DFT results

* willemite-II Si3N4 in I-43d, -3% biaxial strain in the (111) plane: BLYP elastic strain energy 33.27 meV/atom, mean biaxial stress (tension positive) -18.33 GPa
* YSc2AlN4 in Cm, no. 8, -0.75% biaxial strain parallel to (100): r2SCAN+rVV10 me* 0.30 m_0
* Ba2FeTaO6 in P4/mmm, no. 123, +3% [001]/[110] shear strain: LDA electronic density of states near the Fermi level (within about 0.2 eV) 0.264 states/eV per atom, spin polarisation of the electronic states near the Fermi level -42.24 %, maximum spin magnetic moment on a single atom 2.729 μB, elastic strain energy 3.946 meV/atom, σ_shear 3.316 GPa
* fluorite-type CoSi2 in Fm-3m, -2% biaxial strain in the (001) plane: rSCAN electronic density of states near the Fermi level (within about 0.2 eV) 0.322 states/eV per atom, average vF 7.848 10⁵ m/s
* Al2NbSbO8 in Cm, no. 8: PBEsol static relative permittivity 12.4
* NbSSe in P-3m1, no. 164, P-3m1 chemical order, 10% hetero-pairs: GFN1-xTB (tight binding) electronic density of states near the Fermi level (within about 0.4 eV) 1.022 states/eV per atom, ΔE relative to the P-6m2 ordered structure (30% unlike pairs) 43.18 meV/atom
* ZnSiO3 in Ibam, no. 72: PBEsol volumetric mass density 3.320 g/cm^3, ⟨dNN⟩ 1.697 Å, a-axis length 9.375 Å, unit-cell edge length b 10.95 Å, c-axis length 5.514 Å, minimum nearest-neighbour distance for Zn 1.937 Å; vs experiment: ZnSiO3 (amorphous): density = 3.86 g/cm³ (glass)
* NaBiO2 in R-3m, no. 166: LDA computed bandgap 0.93 eV
* W3MoSi8 in C2/m, no. 12, [010] axis strained uniaxially by +0.75%: PBEsol V/N 13.4 Å3/atom
* TaNbRe2 in C2/m, no. 12: PBE computed bandgap 0.00 eV
* CrN in P-6m2, on the lattice of WN: PBE ⟨dNN⟩ 2.205 Å, average Cr-site bond length (6 nearest neighbors) 2.205 Å
* CsSrBr3 in Pnma: HSE06 computed bandgap 5.91 eV